DFT results

Crystal  Space group  System  Theory  Result
ThUO4  No. 123  -  DFT-HSE06  theoretical band gap 2.8 eV
Fe3(BO3)2  No. 58  face: (0 0 1), u: Fe 0  r²SCAN+U with 0 eV on Fe  OER overpotential 0.50 V; ΔG_O* − ΔG_OH* 1.73 eV; OH* binding free energy ΔG_OH -0.12 eV